crystal	system	theory	lattice thermal conductivity (kL) [W/m·K]	isotopically pure lattice thermal conductivity [W/m·K]	lattice thermal conductivity at a grain size of 100 nm [W/m·K]	thermal diffusivity due to phonons [mm²/s]	CV per unit volume [MJ/(m³ K)]	anharmonic phonon line width in % of frequency (heat-capacity-weighted average)
calcium ferrite (CaFe2O4)	at 600 K	r2SCAN+U	3.8	3.8	3.4	1.1	3.64	5.2